Computed values

orthorhombic Pd2B(010) on a zircon-type HfSiO4(110) substrate; r2SCAN+rVV10; shortest nearest-neighbour distance across the interface 1.45 Å; interface dipole potential step ΔV 0.223 eV
α-Ta(110) on a hexagonal WS2(0001) substrate; r2SCAN+rVV10; shortest nearest-neighbour distance across the interface 2.47 Å; interface dipole potential step ΔV 0.427 eV
face-centered cubic Ag(111) on a monoclinic BaTi2O5(001) substrate; r2SCAN+rVV10; shortest nearest-neighbour distance across the interface 2.63 Å; interface dipole potential step ΔV 1.81 eV
tetragonal Mo2N(101) on a half-Heusler HoNiSb(110) substrate; r2SCAN+rVV10; shortest nearest-neighbour distance across the interface 2.33 Å; interface dipole potential step ΔV 0.0612 eV
Fm-3m Al(100) on R-3m Ba2NF(10-14); r2SCAN+rVV10; shortest nearest-neighbour distance across the interface 1.82 Å; interface dipole potential step ΔV 2.95 eV
fcc Cu(111) on a thortveitite-type In2Si2O7(110) substrate; r2SCAN+rVV10; shortest nearest-neighbour distance across the interface 2.08 Å; interface dipole potential step ΔV -0.0461 eV
tetragonal V3B2(100) on a cubic SnF3(110) substrate; r2SCAN+rVV10; shortest nearest-neighbour distance across the interface 1.85 Å; interface dipole potential step ΔV -1.19 eV
Pm-3m MgPd(100) on P-3m1 CaMg2Bi2(0001); r2SCAN+rVV10; shortest nearest-neighbour distance across the interface 2.56 Å; interface dipole potential step ΔV 1.18 eV
cubic LaPt2(100) on a TiO2(112) [I41/amd] substrate; r2SCAN+rVV10; shortest nearest-neighbour distance across the interface 2.23 Å; interface dipole potential step ΔV -2.72 eV
face-centered cubic Ag(111) on a hexagonal K3As(0001) substrate; r2SCAN+rVV10; shortest nearest-neighbour distance across the interface 2.78 Å; interface dipole potential step ΔV 3.03 eV
orthorhombic As2O5(110) on a SiO2(101) [I-42d] substrate; r2SCAN+rVV10; shortest nearest-neighbour distance across the interface 1.63 Å
face-centered cubic Au(110) on a cubic ZnSe2(110) substrate, lattice match 4; r2SCAN+rVV10; shortest nearest-neighbour distance across the interface 2.41 Å; interface dipole potential step ΔV 0.178 eV
Fm-3m Ag(100) on F-43m ScPdSb(100); r2SCAN+rVV10; shortest nearest-neighbour distance across the interface 2.68 Å; interface dipole potential step ΔV 0.465 eV
face-centered cubic Ag(110) on a cubic GaN(110) substrate, lattice match 2; r2SCAN+rVV10; shortest nearest-neighbour distance across the interface 2.33 Å; interface dipole potential step ΔV -0.473 eV
cubic ZnS(110) on a cubic Si(100) substrate, lattice match 4; r2SCAN+rVV10; shortest nearest-neighbour distance across the interface 2.17 Å
cubic TiN(100) on a hexagonal Ba4Ta2O9(0001) substrate; r2SCAN+rVV10; shortest nearest-neighbour distance across the interface 2.83 Å; interface dipole potential step ΔV 0.453 eV